Formula, System, Method, Remark, Result
gaseous Ga(NCO)2, name: bis(isocyanato)gallium, ωB97X-D3(BJ), -, zero-point energy 0.722 eV; lowest harmonic wavenumber 40 cm-1; highest harmonic wavenumber 2344 cm-1
gaseous HfCl3(StBu)⁻, "doublet, anion of: (tert-butanethiolato)trichlorohafnium", ωB97X-D3(BJ), -, zero-point energy 3.455 eV
gaseous RuBr3⁺, "triplet, cation of: ruthenium tribromide", ωB97X-D3(BJ), a ground state's spin is unsure, zero-point energy 0.076 eV
gaseous SnF4(NCMe), name: (acetonitrile)tetrafluorotin, ωB97X-D3(BJ), -, zero-point energy 1.516 eV
gaseous ZrCp(NMe2)2, name: (cyclopentadienyl)bis(dimethylamido)zirconium, ωB97X-D3(BJ), -, zero-point energy 6.756 eV
gaseous GaMeF⁺, "singlet, cation of: fluoro(methyl)gallium", ωB97X-D3(BJ), -, zero-point energy 1.052 eV; lowest harmonic wavenumber 146 cm-1; highest harmonic wavenumber 3188 cm-1
gaseous C(OH)⁺, "singlet, cation of: hydroxocarbon", ωB97X-D3(BJ), -, zero-point energy 0.359 eV
gaseous ZnMe2(thf)⁺, "doublet, cation of: dimethyl(tetrahydrofuran)zinc", ωB97X-D3(BJ), -, zero-point energy 5.147 eV
gaseous Ag(PH3), name: (phosphine)silver, ωB97X-D3(BJ), -, zero-point energy 0.688 eV; lowest harmonic wavenumber 110 cm-1; highest harmonic wavenumber 2489 cm-1
gaseous Ti(OtBu)⁻, "triplet, anion of: (tert-butoxo)titanium", ωB97X-D3(BJ), -, zero-point energy 3.395 eV
gaseous Se(SiMe3)2, name: bis(trimethylsilyl)selenium, ωB97X-D3(BJ), -, zero-point energy 6.154 eV
gaseous InMe(Me-amd)⁺, "singlet, cation of: (N,N'-dimethylacetamidinato)(methyl)indium", ωB97X-D3(BJ), -, zero-point energy 4.592 eV
gaseous SiHClBr2⁺, "doublet, cation of: dibromochlorosilane", ωB97X-D3(BJ), -, zero-point energy 0.353 eV; lowest harmonic wavenumber 121 cm-1; highest harmonic wavenumber 2377 cm-1
gaseous LuMe2⁻, "singlet, anion of: dimethyllutetium", ωB97X-D3(BJ), -, zero-point energy 1.754 eV
gaseous AlMe2(SiMe3)⁻, "doublet, anion of: dimethyl(trimethylsilyl)aluminium", ωB97X-D3(BJ), -, zero-point energy 4.931 eV
gaseous GaEt2⁺, "singlet, cation of: diethylgallium", ωB97X-D3(BJ), -, zero-point energy 3.561 eV
gaseous TiCl2Br⁺, "singlet, cation of: bromodichlorotitanium", ωB97X-D3(BJ), -, zero-point energy 0.116 eV
gaseous IrFCl, name: chlorofluoroiridium, ωB97X-D3(BJ), -, zero-point energy 0.081 eV
gaseous Ru(CO)3(tBu-dad)⁺, "doublet, cation of: tricarbonyl(1,4-di-tert-butyl-1,4-diazabutadiene)ruthenium", ωB97X-D3(BJ), -, zero-point energy 8.696 eV
gaseous GaBr3(py)⁺, "doublet, cation of: tribromo(pyridine)gallium", ωB97X-D3(BJ), -, zero-point energy 2.592 eV
gaseous RhF2Cl⁺, "quartet, cation of: chlorodifluororhodium", ωB97X-D3(BJ), -, zero-point energy 0.152 eV
gaseous Ti(NMe2)⁻, "triplet, anion of: (dimethylamido)titanium", ωB97X-D3(BJ), -, zero-point energy 2.180 eV
gaseous BCl2(OPh), name: dichloro(phenoxy)borane, ωB97X-D3(BJ), -, zero-point energy 2.812 eV
gaseous Co(CO)2(NO), name: dicarbonyl(nitrosyl)cobalt, ωB97X-D3(BJ), -, zero-point energy 0.624 eV; lowest harmonic wavenumber 61 cm-1; highest harmonic wavenumber 2201 cm-1